We ran DFT-LDA on FeSi2 (space group Cmce) and found that its net spin moment is 0.00 μ_B/atom. When Cr₂GaC (chromium gallium carbide) (space group P6₃/mmc) is calculated with RPBE (remark: in its own antiferromagnetic order), the net spin moment is 0.00 μ_B/atom. We ran revPBE on B2 PdLu and found that its net spin moment is 0.00 μ_B/atom. We ran HSEsol on CdI2-type manganous iodide (remark: in its own antiferromagnetic order) and found that its net spin moment is 0.00 μ_B/atom.